First-principles data

We ran r2SCAN + transition-state theory with a kT/h prefactor on an O vacancy near the interface of SiO2 on Si(001) (0.1 Å into the Si from interface 1, total charge 0, reaction: Si-Si + HCl → Si-Cl + H-Si) (remark: one path at one site in one model; not checked against measurements) and found that its log10(k_forward [s⁻¹]), ZPE included, at 125 °C is 0.2, its log10(k_forward [s⁻¹]), ZPE included, at 400 °C is 5.6, its decadic logarithm of the ZPVE-corrected rate constant of the reverse reaction in s⁻¹ at 125 °C is 4.4 and its decadic logarithm of the ZPVE-corrected rate constant of the reverse reaction in s⁻¹ at 400 °C is 8.1.
We ran HSE06 + transition-state theory with a kT/h prefactor on a dangling bond of Si3≡Si• type near the Si(001)/Al₂O₃ interface (0.9 Å into the Si from interface 1, the upper (001) face of Si against Al2O3, total charge 0, reaction: Si-H → bare Si + H on a nearby anion) (remark: one path at one site in one model; this method missed its lab check) and found that its log10(k_forward [s⁻¹]), ZPE included, at 125 °C is 5.3 and its log10(k_forward [s⁻¹]), ZPE included, at 400 °C is 8.7.